Calculated properties

1. amorphous Al2O3 surface with OH at an areal density of 7.2 nm⁻², surface O atom (bonded to 2 Al; 4.9 Å below the adsorbate-free surface's top heavy atom) beside reacted CF2 (turned into CH2F2O (with H2O from the slab, with no bond to the surface)), 0.90 nm⁻² coverage: r2SCAN ΔSCF on r2SCAN+rVV10 geometries (remark: its lab check passed, but had no case like this; one small patch, and a learned potential made the glass; the surface is metastable, as it has a lower form; other products may be lower) O 1s BE (vs. E_vac of the adsorbate-free surface, one-point calibration to experiment) 534.59 eV, E_B(O 1s) − E_B(substrate O 1s) -1.44 eV, O 1s XPS shift due to initial-state effects, measured from the substrate's own peak -1.38 eV, core-hole screening contribution to the O 1s BE shift relative to the substrate signal -0.06 eV